{"formula": "ilmenite-type NiMnO3", "case": "start: r²SCAN", "xc": "DFT (r²SCAN)", "energy gap E_g of the r²SCAN calculation used as input to G₀W₀ [eV]": 1.73}
{"formula": "N1 Na1 O3", "sg": "P4332, #212", "xc": "derived from DFT (r²SCAN)", "energy gap E_g of the r²SCAN calculation used as input to G₀W₀ [eV]": 4.40}
{"formula": "Ag1 F2 Hg1", "sg": "I4/mmm, #139", "xc": "derived from DFT (r²SCAN)", "energy gap E_g of the r²SCAN calculation used as input to G₀W₀ [eV]": 0.39}
{"formula": "Ba6 F24 H1 In4 N1 O1", "sg": "P1, #1", "case": "start: r²SCAN", "xc": "derived from DFT (r²SCAN)", "energy gap E_g of the r²SCAN calculation used as input to G₀W₀ [eV]": 1.77}